Computed values

- monoclinic Al2In2AsSb3 (Cm, monoclinic), germanium dopant on an arsenic site (next to 3 Al and 1 In), 1-in-6 replacement: r2SCAN+D3(BJ)-ATM computed highest occupied to lowest unoccupied eigenvalue gap 0.000 eV
- trigonal SbS (P-3m1, trigonal): rVV10 computed highest occupied to lowest unoccupied eigenvalue gap 0.000 eV
- trigonal MoW3Se3Te5 (P3m1, trigonal), antimony dopant on a tungsten site (next to 6 Se), 1-in-9 replacement: r2SCAN+rVV10 computed highest occupied to lowest unoccupied eigenvalue gap 0.000 eV
- Ba2FeGe2O7 (P-421m): HSE06 hybrid DFT computed highest occupied to lowest unoccupied eigenvalue gap 2.281 eV, largest local magnetic moment (spin contribution) 3.494 Bohr magnetons
- hexagonal AuRbTe (P6_3/mmc, hexagonal), iodine dopant on a tellurium site, 1-in-8 replacement: DFT (PBEsol) computed highest occupied to lowest unoccupied eigenvalue gap 0.000 eV
- orthorhombic Sr3SiO (Imma, orthorhombic), antimony dopant on a silicon site, 1-in-8 replacement: optB88-vdW computed highest occupied to lowest unoccupied eigenvalue gap 0.000 eV
- MgCuVO4 (Cmcm), Cl substituting for O (4-fold site), 1 in 16: WC computed highest occupied to lowest unoccupied eigenvalue gap 0.545 eV
- monoclinic Ga3B3NAs5 (P2, monoclinic), neutral boron vacancy (next to 4 As), simulation box of 24 atoms: HSE06 hybrid DFT computed highest occupied to lowest unoccupied eigenvalue gap 0.000 eV